Simulation summary

Ga₅P₃As₂ (Cm) | GFN1-xTB (tight binding) | Debye temperature derived from elastic moduli: 337.0 K
K₂Li₄BiSb (Pmm2) | GGA-PBEsol (remark: doubtful) | ε∞ (isotropic average): 7.468 | zero-frequency electronic refractive index (directional average): 2.733
Mo₂Al (Cmcm) | SCAN+rVV10 | DOS near EF (about ±0.2 eV): 0.510 states/eV per atom
Ba₄NiZn (P4/mmm) | GGA-PBEsol | formation enthalpy: 0.01 eV atom⁻¹
InAl₃PSb₃ (R3m), uniaxial strain ∥ [112̄0]: -3% | DD-r²SCANH+SOC | computed band gap Eg: 0.88 eV
B₃AlP₃As (Amm2), P = 1.5 GPa | GFN1-xTB (tight binding) | min. optical phonon freq. at Γ (imag. as negative): -71.04 cm⁻¹
Au₂In (Cmc2₁) | HISS (remark: doubtful: it relaxed to a cell whose proportions differ from the given one's by over 8%) | volume per atom: 19.6 Å3/atom
NaSr2InI2Br4 (P1) | PBEsol+D3(BJ) | computed band gap Eg: 3.28 eV
Hf2TiTe6 (P-3m1) | vdW-DF3-opt1 | volume per atom: 28.2 Å3/atom
Sn₇C (Pm) | HSE | formation enthalpy: 0.44 eV atom⁻¹
Rb₅AuO₂Te (P4/mmm) | mBEEF (remark: doubtful) | reciprocal of the direction-averaged inverse hole effective mass: 2.568 m_e
Cu₂SiS₃ (Cmc2₁) | r²SCAN | min. optical phonon freq. at Γ (imag. as negative): 68.88 cm⁻¹ | mean κ_lat (T = 300 K): 6.002 W m-1 K-1 | Tr(κL)/3 at 300 K with zero isotopic mass variance: 6.030 W m-1 K-1 [experimental value: thermal conductivity 2.3 W/(m K) (high-temperature allotrope, polycrystal, 298 K)]